Calculated properties

## rhombohedral ScLuY2O6 (R3), R3 ordering, 23% unlike pairs
SevenNet-l3i5 (machine-learned potential) results
E_rel (reference: R3 ordering, 100% unlike pairs): 15.07 meV per atom

## rhombohedral ordered In0.5GaAl0.5O3 (R3), R3 ordering, 42% unlike pairs
PBE results
E_rel (reference: R3 ordering, 100% unlike pairs): 7.220 meV per atom

## rhombohedral ordered ScIn0.5Ga0.5O3 (R3), R3 ordering, 75% unlike pairs
PBE results
E_rel (reference: R3 ordering, 100% unlike pairs): -5.421 meV per atom